First-principles data

Q: What does MACE-MPA-0 (machine-learned potential) give for Sr2ZrRuO6 [I4/m, No. 87] (under biaxial strain of -0.8% in the (100) plane)?
A: The elastic strain energy is 1.404 meV per atom and the mean in-plane stress σ∥ (positive = tensile) is -2.103 GPa.

Task: estimate the GGA-PBE result for α-Si3N4 [P31c] (-3% uniaxial strain along [1-100]) (remark: doubtful: it includes the strain energy of another functional's geometry).
Answer: elastic strain energy 13.20 meV per atom

Q: What does MACE-MPA-0 (machine-learned potential) give for a 2D sheet of Hf2PtS5Se (uniaxially strained in-plane by +2%, normal to a shortest lattice vector, remaining dimensions unchanged)?
A: The elastic strain energy is 2.335 meV per atom and the 2D uniaxial stress σ (positive in tension) is 1.004 N/m.

Task: estimate the GGA-PBEsol result for ScGaN2 [P4/mmm, No. 123] (ε_[110] = +1.6%, uniaxial).
Answer: elastic strain energy 2.315 meV per atom and uniaxial stress (tension positive) 4.309 GPa

Task: estimate the GGA-PBEsol result for a sheet of WSSe (+1.5% biaxial strain in its plane).
Answer: elastic strain energy 6.601 meV per atom and mean in-plane 2D stress (positive = tensile) 2.384 N/m

Task: estimate the MACE-MPA-0 (machine-learned potential) result for Mg2ZnO3 [P-3m1, No. 164] (ε_[1-100] = +1.6%, uniaxial).
Answer: elastic strain energy 1.793 meV per atom and uniaxial stress (tension positive) 3.606 GPa

Q: What does GGA-PBE give for a 2D sheet of In2Ga2SSe3 (biaxially strained in plane by +2.4%)?
A: The elastic strain energy is 7.806 meV per atom and the mean in-plane 2D stress (positive = tensile) is 1.634 N/m.

Q: What does SevenNet-0 (machine-learned potential) give for Hf3CoNiSi3 [Amm2, No. 38] (under biaxial strain of -1.6% in the (001) plane)?
A: The elastic strain energy is 4.094 meV per atom and the mean in-plane stress σ∥ (positive = tensile) is -2.715 GPa.

Q: What does GGA-PBE give for Mg2Cd2S3Se [Cmmm] (-1% biaxial strain in the (010) plane)?
A: The elastic strain energy is 1.945 meV per atom and the mean in-plane stress σ∥ (positive = tensile) is -1.434 GPa.

Task: estimate the PBE+D3 result for Sn2S3Se [Cm] (-1.5% biaxial strain in the (100) plane).
Answer: elastic strain energy 4.851 meV per atom and mean in-plane stress σ∥ (positive = tensile) -2.150 GPa

Q: What does rigid-ion Morse (force field) give for ZnSnO3 [C2/m, No. 12] (under biaxial strain of -0.8% in the (100) plane)?
A: The elastic strain energy is 1.066 meV per atom and the mean in-plane stress σ∥ (positive = tensile) is -1.767 GPa.

Q: What does revPBE give for Ga2AlN3 [P3m1, No. 156] (ε_[0001] = +2.4%, uniaxial)?
A: The elastic strain energy is 7.177 meV per atom and the uniaxial stress (tension positive) is 8.140 GPa.